Simulation summary

We ran r²SCAN on an In atom (bonded to 5 O; 3.93 Å from the defect) at an O vacancy (charge +2; the missing O was bonded to 3 In and 1 Zn; nearest metals Zn at 2.3 Å, In at 2.3 Å, In at 2.4 Å, In at 2.7 Å and Zn at 3.1 Å) in amorphous In-Ga-Zn oxide (In:Ga:Zn = 10:1:1) (remark: such values missed their lab check, which had only other elements; a learned potential made the glass) and found that its ¹¹⁵In quadrupole coupling C_Q (eQV_zz/h) is -361 MHz and its quadrupolar asymmetry parameter ηQ is 0.37.